DFT results

Calculations on the neutral Sr vacancy (10-fold site) in Sr2ZnAsBi (Cmc2_1) (30-atom cell, from the pure elements) with r2SCAN (remark: doubtful) yield a formation energy of 4.0 eV.

With HISS, we obtain for the (10-11) surface plane of Y4Pd2Ag intermetallic (R-3m) (4.2 Å film) a DOS within ~0.2 eV of EF of 0.736 states/eV per atom.

Calculations on Te substituting for Cu in copper metasilicate (CuSiO3) (Pmma) (1 in 8) with HSE06 (remark: not the ground state) yield a theoretical energy gap between occupied and unoccupied states of 0.260 eV, a net spin magnetic moment per cell of 5 μ_B and a maximum local spin moment of 0.767 μ_B.

With HSE06, we obtain for the neutral Cs vacancy in cesium copper zirconium selenide CsCuZrSe3 (Cmcm) (36-atom cell) a theoretical largest gap near EF of 1.085 eV and a theoretical energy gap between occupied and unoccupied states of 0.000 eV.

With AM05, we obtain for Pb substituting for vanadium in vanadium disilicide (VSi2) (P3_212) (1 in 9) a DOS within ~0.4 eV of EF of 0.444 states/eV per atom.

With MS-PBEl, we obtain for a neutral Mn-on-Co antisite in MnFe4Co (P3m1) (54-atom cell) a DOS within ~0.4 eV of EF of 1.258 states/eV per atom.

Calculations on a two-dimensional structure of W2NbS4Te2 (Cm) (1 layer) with BEEF-vdW yield a DOS within ~0.2 eV of EF of 0.406 states/eV per atom.

With r2SCAN, we obtain for Ge substituting for As (next to 2 Al and 2 Ga) in Ga5Al3As2Sb6 (Pm) (1 in 4) a unit-cell edge length a of 7.352 Å, a b of 4.249 Å, a lattice parameter c of 14.07 Å, an average distance from the dopant site to its 4 nearest neighbors of 2.473 Å and an atomic volume change ΔΩ/Ω0 of -0.032 %.

Calculations on Co2Pt3 (I4/mmm) with r2SCAN yield a theoretical E_gap of 0.0 eV.

Calculations on Mo3ScCo8 (C2) (far pair) with r²SCAN+rVV10 (remark: doubtful: it includes the strain energy of another functional's geometry) yield a pair association energy (negative favors association) of -2.177 eV.

With HISS, we obtain for a two-dimensional structure of Sn3Nb2S7Se3 (Cm) (2 layers) a theoretical E_gap of 0.4 eV.

Calculations on a two-dimensional structure of WTaS3Se (Pm) (3 layers) with LDA yield a theoretical E_gap of 0.0 eV.